Ba₂ZnO₂ClBr (space group I4mm, tetragonal) / LDA / mh* (harmonic average over directions): 0.756 m_e
Sr4BaTe5 (space group I4/mmm) / optB88-vdW / mh* (harmonic average over directions): 0.352 m_e
YScIn₂N₄ (space group I4/mmm, tetragonal) / TASK (remark: doubtful) / mh* (harmonic average over directions): 0.591 m_e
CsRb2NbSe3Te (space group Cm) / PBEsol (remark: doubtful) / mh* (harmonic average over directions): 1.613 m_e